[r2SCAN ΔSCF on r2SCAN+rVV10 geometries] a-SiO2 (4.1 F/nm²), C atom (bonded to 3 H and C) of intact adsorbed BuNH2, coverage 0.69 per nm² (remark: not checked against measurements; one small patch, and a learned potential made the glass; the surface is metastable, as it has a lower form): core-level C 1s binding-energy shift (relative to C bonded to 3 H and C in gaseous BuNH2) = 0.23 eV, initial-state part of the C 1s shift (relative to C bonded to 3 H and C in gaseous BuNH2) = 0.75 eV, final-state (screening) part of the C 1s shift (relative to C bonded to 3 H and C in gaseous BuNH2) = -0.52 eV
[r²SCAN] Pd [Fm-3m], in tension along [111], other stresses relaxed (remark: a lower, probably false magnetic state was set aside): ε_trans along [1-10] at ε_axial = +1% = -0.3 %, ε_trans along [1-10] at ε_axial = +2.5% = -0.8 %, ε_trans along [1-10] at ε_axial = +5% = -1.5 %, ε_trans along [1-10] at ε_axial = +7.5% = -2.0 %
[HSE06 on r2SCAN+rVV10 geometries] polar orthorhombic ZrO2 (space group Pca2₁), (011) film at +3% biaxial strain (remark: not checked against measurements): calculated band gap E_g = 5.49 eV
[r²SCAN] AlN [P63mc], Na on Al's site at the threading edge (a-type) dislocation, Burgers vector 1/3⟨11-20⟩, line along [0001], glide plane (1-100), core structure: 4 ring, one defect per 10.0 Å of line: d_min(Na–X) in bulk, X = any neighboring atom, charge state -2 = 2.18 Å, net charge on the sodium atom from Löwdin population analysis, for the bulk defect with total charge -2 = 0.81 e
[PBEsol on r2SCAN geometries] extra Ti atom in FSG dielectric (SiOF) (7% F), charge +1, Fermi level at mid-gap, mean over cells' lowest sites (remark: not checked against measurements; the glass is a bond-switching model): E_sol (ref. bulk Ti) = 1.55 eV, incorporation energy relative to an isolated Ti atom = -4.27 eV
[PBE0-D3(BJ)//ωB97X-D3(BJ)] gas-phase ion-pair formation e⁻ + Co(CO)2(NO)(NCMe) → Co(CO)2(NCMe)⁺ (rearranged) + NO⁻ + e⁻, NCMe: acetonitrile (remark: not checked against measurements): thermochemical threshold at 0 K = 7.40 eV
[HISS] interstitial H in amorphous In-Ga-Zn-O with an In:Ga:Zn atomic ratio of 4:1:1 (remark: a learned potential made the glass; not checked against measurements): standard deviation across sites of the minimum activation energy for a single proton jump to another O, in the +1 charge state = 0.29 eV
[r²SCAN] In-Ga-Zn oxide (amorphous, 2:1:3 metal atomic ratio), O atom (bonded to 2 In and 2 Zn; 3.03 Å from the defect) at an O vacancy (charge 0; the missing O was bonded to 2 In and 1 Zn; nearest metals Zn at 1.3 Å, In at 2.1 Å, In at 2.2 Å, Ga at 2.9 Å and Ga at 3.0 Å) (remark: not checked against measurements; a learned potential made the glass; with the core hole its sign may differ): O 1s BE shift (initial state only) vs. mean O BE of the defect-free film = -0.13 eV, O 1s binding energy shift in the initial-state approximation, relative to the same atom without the defect = -0.05 eV
[r2SCAN-D4/SMD//B3LYP-D4 with no outer waters] aqueous conversion of [WF4(H2O)2] (octahedral, triplet) to [WF4(H2O)2] (octahedral, singlet) (remark: not checked against measurements): standard Gibbs free energy change at 25 °C = 81.0 kJ/mol
[GGA-PBEsol] tin cluster (n = 2) on a monolayer MoSe2 support, lowest form found, unreacted with the surface (remark: the same calculation in r2SCAN+rVV10 missed its lab check): cluster binding energy per atom vs. separated adatoms on the surface (positive = bound) = 0.95 eV, ΔE for detaching one adatom to infinite separation on the surface = 1.90 eV
[RPBE//r2SCAN+rVV10] (100) surface of LiF, ligand transfer F* + SiI4 → I* + SiFI3, which hands I to a top Li atom (originally bonded to 5 F), 1.18 nm² cell (remark: r2SCAN+rVV10 missed its lab check on barriers): intrinsic barrier from the adsorbed state = 1.07 eV, transition state energy with respect to the separated reactants = 1.37 eV, backward barrier from the adsorbed product state = 0.26 eV
[HSE] H interstitial near the interfaces of a HfO2/SiO2/Si(001) gate stack, 2.8 Å into the amorphous SiO2 from interface 3, the second interface of SiO2 with HfO2, bonded to 1 O at charge +1, bonded to 1 Si at charge -1 (remark: one site in one model; includes a wider rearrangement of the stack; its rebonding leaves an atom further out short of a bond; this method missed its lab check): (+1/-1) charge transition level above the Si VBM = 0.67 eV, distance of the (+1/-1) trap level below E_C of Si = 0.46 eV, E_t − E_v (+1/-1), a-HfO2 = 3.88 eV, (+1/-1) charge transition level below the CBM of amorphous HfO2 = 1.67 eV, E_t − E_v (+1/-1), a-SiO2 = 4.48 eV, (+1/-1) charge transition level below the CBM of amorphous SiO2 = 2.99 eV
[r2SCAN + one-dimensional multiphonon theory with HSE06 coupling] B4 ZnO, As-for-Zn substitution, net spin 0 μB at charge +3 and 1 μB at charge +2 (remark: one charge is never the lowest (negative U); from an extrapolated curve; near or past the s-wave limit, so it only shows fast capture; such values missed their lab check badly, and real capture can be far faster): electron capture cross section by direct multiphonon emission at room temperature for the defect in charge state +3 = 5.5e-13 cm²
[r2SCAN+rVV10] uncovered Ge(100)-p(2×2) with buckled surface dimers, reaction Si2Cl6 → SiCl3* + SiCl3* (dissociative adsorption; SiCl3 = trichlorosilyl), 1.28 nm² cell: difference in zero-point energy between the product and the separated reactants (product minus reactants) = 0.03 eV
[PBEsol on r2SCAN geometries] interstitial Ni in amorphous BN with sp²-hybridized bonding, charge 0, mean over cells' lowest sites (remark: not checked against measurements; the glass is a bond-switching model; the glass settled further in some cells): E_sol (ref. bulk Ni) = 0.89 eV, incorporation energy relative to an isolated Ni atom = -4.57 eV
[r2SCAN+rVV10] a single Nb adatom on θ-TaN(0001), with a full layer of NH in the places of the next N (remark: this method missed its lab check on barriers; the adatom is metastable, as it's lower once it enters or rearranges the surface; it has partly or wholly broken a bond of the surface; the program warned about an electronic state; the slab's magnetism may be an artefact; an idealized termination): E_a for hopping along the fast-diffusion direction = 2.063 eV